Computed values

Rh6Bi3Te8Se (space group P1) (far pair) was studied in SevenNet-l3i5 (machine-learned potential) (remark: doubtful), where its pairwise interaction energy ΔE_int (positive = repulsive) equals -0.066 eV.
Within HISS, Ru substituting for In in thortveitite-type In2Ge2O7 (space group C2/m) (1 in 6) (remark: doubtful) is found to have a calculated largest Eg near the Fermi energy of 3.155 eV. In the lab, undoped In2Ge2O7 (C2/m) shows a band gap of 4.43 eV.
Within PBEsol, Ba3CaTeSe3 (space group Amm2, No. 38) is found to have an atomic volume of 34.3 Å^3/atom.
Sr5MgZn2 (space group Fmmm, No. 69) was studied in PBEsol, where its D(E) averaged from about 0.4 eV below to about 0.4 eV above EF equals 1.122 states/eV per atom.
Within MS-B86bl, Ti2Nb4Mo8AlAg (space group C2/m, No. 12) (remark: doubtful: the average over energy may be far from the value at the Fermi level itself, and can even change the other way) is found to have a D(E) averaged from about 0.4 eV below to about 0.4 eV above EF of 0.970 states/eV per atom.
Ba2PdGe (space group R3m) was studied in HISS, where its D(E) averaged from about 0.2 eV below to about 0.2 eV above EF equals 0.419 states/eV per atom and its Fermi velocity averaged over the Fermi surface equals 4.235 10⁵ m/s.
Within HSE06, KBS2 (potassium metathioborate) (space group R-3c, No. 167) is found to have a calculated E_gap of 3.84 eV.
Within HSE06, the (110) surface plane of Al2Se3 (aluminium selenide) (space group Imm2, No. 44) (thickness t = 18.1 Å) is found to have an E_vac − E_CBM of 3.82 eV.
Within MVS, Mg6ZnGa2 (space group P-62m, No. 189) is found to have a calculated E_gap of 0.00 eV.
K on the Cs site in CsRbTl2I4 (space group P2/m, No. 10) (1/4 substitution) was studied in PBEsol, where its calculated largest Eg near the Fermi energy equals 2.807 eV and its calculated energy separation between the highest filled and lowest empty states equals 2.807 eV.
A neutral Si vacancy (next to 2 Ge and 2 Si) in ordered Ge0.625Si0.375 (space group P-4m2, No. 115) (32-atom cell, Ge-rich growth conditions) was studied in PET-OMAD-S (machine-learned potential), where its E_f equals 2.67 eV.
Na on the Ta site in CuAl2-type Ta2Ni (1/16 substitution) was studied in r2SCAN, where its ΔE_sub equals 3.55 eV.
Br on the O site in lithium niobate-type magnesium metatitanate (1/24 substitution) was studied in PBEsol, where its net spin magnetisation per cell equals 1 μB and its maximum atom-resolved spin moment equals 0.248 μB.
Within r2SCAN, neutral antisite Ga on the Ru sublattice in TaMnRuGa (space group F-43m, No. 216) (32-atom cell, μi = μi(pure element)) is found to have an E_f of 1.65 eV.
Rb on the Cs site (8-fold site) in Cs3MnH5 (space group I4/mcm, No. 140) (1/12 substitution) was studied in PET-OMat-S+D3(BJ) (machine-learned potential), where its ΔE_sub equals 0.06 eV.
A neutral Co vacancy in LaCoAs2 (space group P4/nmm, No. 129) (32-atom cell, μi = μi(pure element)) was studied in PBEsol, where its E_f equals 0.82 eV.